First-principles data

PBEsol run on trigonal InGaAs₂(112̄0) slab in P3m1, 4.1 Å thick film finished: E_vac − E_CBM = 3.75 eV
r²SCAN run on K2CdZnBi2 in P-6m2, (11-20) surface, 7.2 Å film finished: ionization energy = 3.88 eV